{"compound": "tetragonal Mg3SrSiN4", "space_group": "No. 88", "system": "N vacancy, Wyckoff site 16f, x = 0.05, y = 0.08, z = 0.2, optimal growth conditions for forming this defect", "method": "r²SCAN with HSE06 band edges", "remark": "further charges may be stable", "E_f(q = +3, EF = E_VBM) [eV]": -2.43, "E_f(q = +2, EF = E_VBM) [eV]": -1.94, "E_f(q = +1, EF = E_VBM) [eV]": -0.88, "E_f(q = 0, EF = E_VBM) [eV]": 2.53, "E_f(q = -1, EF = E_VBM) [eV]": 6.51}
{"compound": "half-Heusler BiPdLa", "system": "Sb-for-Bi substitution, defect formation energy minimized over growth conditions", "method": "r²SCAN+rVV10 with HSE06 band edges", "E_f(q = 0, EF = E_VBM) [eV]": 0.07}